First-principles data

* 4H-CSi, H_i–Al_Si center, k configuration on the Si sublattice, M(q = -1) = 1 μ_B, M(q = -2) = 0 μ_B: DD-r²SCAN + one-dimensional multiphonon theory with HSE06 coupling (remark: one charge is never the lowest (negative U); the pair isn't bound at some charges; from an extrapolated curve; other routes probably dominate; such values missed their lab check badly, and real capture can be far faster) hole capture cross-section σ_p at 300 K via direct multiphonon emission, defect charge q = -2 before capture 2.3e-18 cm²